Simulation summary

Crystal; Symmetry; System; Method; LDA decomposition energy (compound minus competing-phase mixture) [meV per atom]
Zr2Ge; I4/mcm; compare: mixture; LDA against the same mixture relaxed again; -22